YPdAs (P31m), Ge substituting for As (next to 3 Pd and 6 Y), 1 in 9 / DFT (r2SCAN) (remark: doubtful) / substitution energy E_sub: 0.84 eV
Cu1 In2 Pd5 (No. 55), Pt_Cu, substituted fraction x = 1/4 / r2SCAN+SOC (remark: doubtful: it includes the strain energy of another functional's geometry) / substitution energy E_sub: 0.14 eV